Simulation summary

harmonic transition-state theory on r2SCAN+rVV10//rev-vdW-DF2 run on reaction [CH3][N]1[Si]2[N]([CH3])[C]12[CH3]* → cyclo[C(CH3)(NCH3)N(CH3)Si]* on Ir(111) (remark: the same calculation in rev-vdW-DF2 missed its lab check on barriers; only an estimate, as no saddle converged; further bonds break past the saddle) finished: log10(k_f/s⁻¹) at 200 °C = -1.4, log10(k_f/s⁻¹) at 300 °C = 0.7, log10(k_f/s⁻¹) at 400 °C = 2.2, log₁₀ of the backward rate constant k_b (s⁻¹) at 300 °C = 7.3
RPBE//rev-vdW-DF2 run on Ru(CO)4* → Ru(CO)3* + CO* on Ru(0001) precovered with 7.9 O atoms/nm², cell cross-section 1.02 nm^2 (remark: the clean surface's value is doubtful) finished: TS energy shift, covered minus clean surface, gas-referenced = 1.46 eV
r2SCAN+rVV10 run on a free-standing (101) film of 5 cation layers cut from tetragonal (P42/nmc) ZrO2, indexed on a 3.6 × 3.6 × 5.2 Å cell, with 3 NH3 taken up on each face per 45 Å² cell (remark: not checked against measurements; it may have no barrier to the lower form; only metastable) finished: mean interplanar spacing of cation planes 1 and 2 over both film surfaces, indexed from each surface inwards = 2.984 Å, mean interplanar spacing of cation planes 2 and 3 over both film surfaces, indexed from each surface inwards = 2.974 Å
ωB97M-V/SMD//B3LYP-D4 run on Si–Si bond breaking by F⁻ attack on SiH2(SiH3)-SiH3 in water (cluster model for Si), no further explicit waters, etchant at 1 mol/L (remark: this method missed its lab check; with so few waters the separated reactants lie too high, so the etchant seems too reactive) finished: complexation free energy at 25 °C (reactant complex minus separated reactants) = 16.0 kJ mol⁻¹, G(product complex) − G(separated reactants) at 25 °C = 13.7 kJ mol⁻¹
GGA-PBEsol run on a single Sn adatom on monolayer WSe2, unreacted with the surface (remark: the same calculation in r2SCAN+rVV10 missed its lab check; the program warned about an electronic state) finished: adatom binding energy E_b, free-atom reference (positive = bound) = 0.99 eV
HISS + one-dimensional multiphonon theory with HSE06 coupling run on Si, Nb interstitial, total spin moment of 3 μB in the +2 charge state and 2 μB in the +1 charge state (remark: such values missed their lab check badly, and real capture can be far faster) finished: direct non-radiative multiphonon capture cross-section for holes at 300 K, defect initially in charge state +1 = 3.5e-20 cm²
RPBE//r2SCAN+rVV10 run on amorphous SiO2 surface with an OH density of 4.1 nm⁻², etch step (*O)3SiF + H(g) → (*O)2SiF• + *OH (H• breaking the Si-O back bond, from the O side), initial bond lengths at one Si site: Si–F 1.58 Å, Si–O 1.60, 1.61, 1.63 Å, cell area 1.45 nm² (remark: not checked against measurements; one patch of a glass that a learned potential made; one site of one small amorphous model; the reference surface relaxed to a lower form; the surface is metastable, as it has a lower form) finished: adsorption energy before reaction (negative if bound) = 0.17 eV, ΔE from the separated reactants to the product = -0.56 eV
ωB97M-V//ωB97X-D3(BJ) run on electron-induced fragmentation of a free Li(OAc) molecule into a singly charged lithium cation, neutral OAc and 2 outgoing electrons (remark: not checked against measurements) finished: 0 K thermochemical threshold energy = 10.62 eV
transition-state theory on r2SCAN-D4//ωB97M-V run on gas-phase reaction ZnCl2 + H2O → ZnCl(OH) + HCl (remark: not checked against measurements; the saddle lies below the separated products; the barrier from the reactants' complex may be much higher) finished: log10 of the pseudo-first-order rate constant in s⁻¹ at 100 Pa of co-reactant and 200 °C = -1.7, log10 of the pseudo-first-order rate constant in s⁻¹ at 100 Pa of co-reactant and 300 °C = -0.1, log10 of the pseudo-first-order rate constant in s⁻¹ at 100 Pa of co-reactant and 400 °C = 0.8
r2SCAN+rVV10 run on shorted MIM structure with cobalt-terminated CoAl(001) plates and a (001)-oriented P4mm KNbO3 insulator, 17 cation layers, KO-terminated, CsCl-type CoAl strained to match the film, abrupt interfaces, single domain, layers numbered from the interface the polarization points away from (remark: not checked against measurements) finished: mean Bader charge per cation in cation plane 13 = 0.83 e, mean Bader charge per cation in cation plane 14 = 2.86 e, mean Bader charge per cation in cation plane 15 = 0.83 e, mean Bader charge per cation in cation plane 16 = 2.81 e, mean Bader charge per cation in cation plane 17 = 0.77 e
PBE0-D3(BJ)//ωB97X-D3(BJ) run on gas-phase dissociative ionization e⁻ + HtBu-amd → CH3C(NH)NC(CH3)3⁺ (rearranged) + tBu + 2 e⁻, parent molecule: N,N'-di-tert-butylacetamidine finished: 0 K thermochemical threshold energy = 8.39 eV
transition-state theory on rev-vdW-DF2//r2SCAN+rVV10 run on amorphous HfO2 with 6.7 OH per nm², reaction O-H* + HfCl4 → O-HfCl3* + HCl at a full inhibitor layer of (dimethylamino)trimethylsilane (bound by SiMe3(NMe2) + H* → SiC3H9* + C2H7N; 2.5 per nm²), less one molecule per cell,, 1.19 nm² cell, gas at 10 Pa (remark: not checked against measurements; from a constrained structure, not a true saddle; one patch of a glass that a learned potential made; the products lie above the transition state; with estimated vibrations) finished: Arrhenius E_a of the reaction from the adsorbed state at 250 °C = 1.29 eV, common logarithm of the forward reaction rate coefficient (per second, from the adsorbed state) at 250 °C = 0.7, log10 of the fraction of impinging molecules that react at 250 °C = 0.0
optB86b-vdW run on a bilayer of WSSe (S-W-Se from the bottom) on WSSe (Se-W-S from the bottom) midway between AbA BaB and AbA CbC stacking, sites lettered from the bottom, anions in capitals (remark: not checked against measurements; sensitive to the choice of valence shells) finished: energy relative to AbA BaB stacking = 18.73 meV per unit cell, interlayer distance between facing atomic planes = 3.171 Å
LAK + defect scattering theory run on NiSi2 (space group Fm-3m), off-center N on Ni's site (remark: not checked against measurements; the real crystal may never be dilute in its defects) finished: residual resistivity per atomic percent in the dilute limit = 39.4 μΩ cm per at.%
DD-r2SCAN run on cubic Y2O3 (space group Ia-3), vacancy of O, net spin 1 μB at charge +1 and 0 μB at charge 0 (remark: such values missed their lab check) finished: E(q = +1, R_eq of q = 0) − E(q = +1, R_eq of q = +1) = 0.81 eV, electron–phonon coupling strength (Huang–Rhys factor) in charge state +1, from the geometry of charge state 0 = 17, accepting-mode phonon energy ħΩ for charge state +1, along the +1/0 configuration coordinate = 38 meV, E(q = 0, R_eq of q = +1) − E(q = 0, R_eq of q = 0) = 0.79 eV, electron–phonon coupling strength (Huang–Rhys factor) in charge state 0, from the geometry of charge state +1 = 17, accepting-mode phonon energy ħΩ for charge state 0, along the +1/0 configuration coordinate = 38 meV
B3LYP-D4/C-PCM run on second transition state in the aqueous cleavage of the Si-O bond of Si(OH)3-OH by HCl, 3 further explicit waters, etchant at 1 mol/L, its parts already together, associative path; at this point: Si-O breaks finished: internuclear distance of the scissile Si–O bond to the leaving group = 2.231 Å, imag. freq. (abs. value) = 146 cm⁻¹
rev-vdW-DF2//r2SCAN+rVV10 run on H-covered Cu(100) at a coverage of 15.8 H atoms/nm², starting from the clean surface, removal of one surface atom as CuH(g), 1.01 nm^2 surface supercell (remark: not checked against measurements; a rebuilt layer, which a real surface needn't reach; an upper bound) finished: ΔE_removal at the most favorable site found, with any ligands drawn from the surface = 2.85 eV
ωB97X-D3(BJ) run on transition state of the gas-phase oxidative addition Rh(EtCp) + SiH2Cl2 → Rh(SiH2Cl)(EtCp)Cl, 2-step reaction in the singlet state, step 2 finished: Si-Cl bond length (bond that breaks during the reaction) = 2.33 Å, Mayer bond order (MBO) of the Si–Cl bond cleaved during the reaction = 0.62, rhodium–silicon distance for the bond that the reaction forms = 2.24 Å, MBO(Rh–Si) for the bond formed during the reaction = 0.78, rhodium–chlorine distance for the bond that the reaction forms = 2.41 Å, MBO(Rh–Cl) for the bond formed during the reaction = 0.52
r²SCAN run on a-In–Ga–Zn–O with cation ratio In:Ga:Zn = 1:2:1, O atom (bonded to 2 In and 1 Ga at 1.91 to 2.10 Å), defect-free quenched configuration #2 (remark: such values missed their lab check; a learned potential made the glass) finished: electric quadrupole coupling constant C_Q of the O-17 nucleus = 4.97 MHz, electric-field-gradient (EFG) asymmetry η = 0.51
transition-state theory on rev-vdW-DF2//r2SCAN+rVV10 (no better than guessing on published processes) run on bare Ru(0001) versus methylated amorphous SiO2 (a model of SiOCH), with 2.8 Si-CH3 and 1.4 OH per nm², initial uptake of bis(ethylcyclopentadienyl)ruthenium after the inhibitor hexafluoroacetylacetone (enol) (100 Pa; a full layer wherever it stays), precursor at 10 Pa (remark: this method missed its lab check on sticking probabilities; first steps on ideal surfaces, not a film's selectivity; one patch of a glass that a learned potential made; the slab may have a lower form; this approach missed its lab check on selectivity; uptake on Ru(0001) is rough; uptake on SiOCH may be too high) finished: log10 of the uptake rate ratio of Ru(0001) to SiOCH at 250 °C = 10.3, log10 of the uptake rate ratio of Ru(0001) to SiOCH at 350 °C = 7.9
harmonic transition-state theory on r2SCAN+rVV10//rev-vdW-DF2 run on reaction (MeCp)* → cyclo[C(CH2)CHCHCHCH]* + H* on Rh(211) (remark: the same calculation in rev-vdW-DF2 missed its lab check on barriers; the slab's lower magnetic state isn't used) finished: log10(k_f/s⁻¹) at 200 °C = 10.4, log10(k_f/s⁻¹) at 300 °C = 10.7, log10(k_f/s⁻¹) at 400 °C = 11.0, log10 of the reverse rate coefficient in s⁻¹ per surface site at 300 °C, for unit coverages of the reacting species = 6.1
scalar-relativistic LDA run on an isolated pair of neutral K and Nb atoms, lowest electronic state found, relative to the separate atoms (remark: not checked against measurements) finished: pair interaction energy at an interatomic distance of 1.2 Å = 54.32 eV, pair interaction energy at an interatomic distance of 1.3 Å = 36.01 eV, pair interaction energy at an interatomic distance of 1.4 Å = 23.81 eV, pair interaction energy at an interatomic distance of 1.5 Å = 15.54 eV, pair interaction energy at an interatomic distance of 1.6 Å = 9.954 eV, pair interaction energy at an interatomic distance of 1.8 Å = 3.766 eV
ωB97M-V//ωB97X-D3(BJ) run on gas-phase dissociation MeNH2 → NHMe + H, parent molecule: methylamine (remark: not checked against measurements) finished: bond strength (BDE, 0 K) = 4.19 eV
B2GP-PLYP-D3(BJ)//ωB97X-D3(BJ) run on the gas-phase dissociation SnH2(CF3) → SnH2 + CF3 (remark: not checked against measurements) finished: bond strength (BDE, 0 K) = 1.60 eV
r²SCAN run on amorphous InGaZnO4 (cooled at 3 K/ps), Zn atom (bonded to 4 O; 3.71 Å from the defect) at an O vacancy holding two H (charge +2; as one H on metal and a hydroxyl; the missing O was bonded to 1 In, 1 Ga and 1 Zn; nearest metals In at 2.0 Å, Ga at 2.0 Å, Zn at 2.5 Å, Zn at 2.9 Å and Ga at 2.9 Å) (remark: such values missed their lab check; a learned potential made the glass) finished: ⁶⁷Zn quadrupolar coupling constant C_Q = -13.6 MHz, electric-field-gradient (EFG) asymmetry η = 0.76
HSE run on an adatom of F on free-standing monolayer SnO (remark: not checked against measurements) finished: E^f[D^0] with F2(g) as the reservoir = -2.08 eV
CCSD(T)//ωB97X-D3(BJ) run on SnI + Br⁻ channel of DEA to gaseous SnBrI (remark: not checked against measurements) finished: 0 K thermochemical threshold energy = -0.03 eV
PBEsol ΔSCF on r2SCAN+rVV10 geometries run on clean (110)-oriented NiAl surface, Al atom (bonded to 2 C and Cl, and to Ni of the surface) of intact adsorbed AlMe2Cl, coverage = 1.08/nm2 (remark: its lab check passed, but had no case like this; its calibration, in a metal, may not carry over) finished: Al 2p3/2 core-electron binding energy (CEBE) from E_F on a scale anchored to one measured line = 72.49 eV
ωB97M-V//ωB97X-D3(BJ) run on gaseous InMe(hfac), name: (hexafluoroacetylacetonato)(methyl)indium finished: In 5s character of the orbital vacated on vertical ionization = 34 %, In 5p character of the orbital vacated on vertical ionization = 28 %, C 2p character of the orbital vacated on vertical ionization = 22 %, O 2p character of the orbital vacated on vertical ionization = 6 %, contribution from outside the free atoms' occupied shells to the orbital emptied by vertical ionisation = 6 %, root-mean-square radius of the orbital emptied on vertical ionisation = 2.0 Å
transition-state theory on rev-vdW-DF2//r2SCAN+rVV10 (no better than guessing on published processes) run on bare W(110) versus amorphous SiO2 with 4.1 OH per nm², initial uptake of (2,4-dimethylpentadienyl)(ethylcyclopentadienyl)ruthenium with no inhibitor, precursor at 10 Pa (remark: this method missed its lab check on sticking probabilities; first steps on ideal surfaces, not a film's selectivity; one patch of a glass that a learned potential made; the limits are for a further step that takes 1 s or no time; the slab has a lower form; this approach missed its lab check on selectivity; uptake on SiO2 is rough; uptake on W(110) may be too high) finished: lower limit of log10 of the uptake-rate ratio W(110)/SiO2 at 150 °C = 0.1, upper limit of the common logarithm of the uptake rate on W(110) divided by that on SiO2, 150 °C = 9.6
rev-vdW-DF2 run on SiClI adsorbed on Si-terminated NbSi2(10-12) (remark: some starts fell apart, so it may be short-lived) finished: net Bader charge of the adsorbate = -0.30 e, work function shift on adsorption at 1 adsorbate per 1.53 nm² = -0.09 eV, upper end of the adsorbate's harmonic vibrational spectrum = 521 cm⁻¹
LAK on r2SCAN geometries run on a-In–Ga–Zn–O with cation ratio In:Ga:Zn = 1:1:2, In atom (neighbours O at 2.04, 2.10, 2.11 and 2.19 Å; H at 1.85 Å; nearest metal Zn at 2.91 Å; 1.85 Å from the defect) at interstitial H (charge 0; as H on metal; nearest metals Zn at 1.7 Å, In at 1.8 Å, Zn at 2.7 Å, Ga at 3.3 Å and In at 3.4 Å) (remark: a learned potential made the glass; the structure isn't a minimum in HSE06; the isotropic part lacks core polarization; this form is never the stable one in HSE06) finished: ¹¹⁵In hyperfine tensor average (A_xx + A_yy + A_zz)/3 = -138 MHz, smallest-magnitude eigenvalue of the In-115 hyperfine matrix = -111 MHz, ¹¹⁵In hyperfine coupling tensor principal component (intermediate in magnitude) = -148 MHz, ¹¹⁵In HFCC (largest-magnitude principal component) = -157 MHz